DFT results

Formula  Symmetry  Case  Functional  Remark  Surface energy σ [J/m^2]  experiment
rock-salt SnSe  Fm-3m  (110) surface, 6.3 Å film  PBEsol  -  0.56  -
Na<sub>2</sub>Te (sodium telluride)  Fm-3m  (311)-oriented surface, slab thickness = 8.7 Å  LDA  -  0.57  -
(010)-oriented Ge<sub>2</sub>Si<sub>4</sub>W<sub>3</sub> surface  Fmm2  slab thickness = 6.9 Å  PET-OMAD-S (machine-learned potential)  -  1.92  -
(001)-oriented cristobalite O<sub>2</sub>Si surface  P4<sub>1</sub>2<sub>1</sub>2  slab thickness = 6.9 Å  LDA  -  2.28  O2Si (phase not stated): mean surface energy = 0.307 J/m² (silica)
TiTa  Cmmm  (010) surface, 11.5 Å film  RPBE  doubtful: it includes the strain energy of another functional's geometry  2.09  -
(11-20)-oriented L11 CuNi surface  -  slab thickness = 8.7 Å  EAM (force field)  -  2.78  -
HfVO<sub>4</sub> (hafnium vanadium oxide)  I4<sub>1</sub>md  (110)-oriented surface, slab thickness = 9.5 Å  MACE-MPA-0 (machine-learned potential)  -  0.74  -
Ni-Au compound NiAu  C2/m  (001)-oriented surface, slab thickness = 4.3 Å  vdW-DF-C09  doubtful: it includes the strain energy of another functional's geometry  2.09  -
Pt-Sn compound PtSn<sub>4</sub>  Ccce  (001)-oriented surface, slab thickness = 9.6 Å  r²SCAN  -  0.65  -
MgBi<sub>2</sub>TiO<sub>6</sub> (magnesium bismuth titanium oxide)  R-3  (11-20)-oriented surface, slab thickness = 8.5 Å  PBEsol  -  0.97  -
In2Ga2AlP5  Cm  (010) surface, 7.9 Å film  PBEsol  -  0.78  -
CrB<sub>4</sub> (chromium boride)  Immm  (110)-oriented surface, slab thickness = 9.7 Å  MACE-MPA-0 (machine-learned potential)  -  2.39  -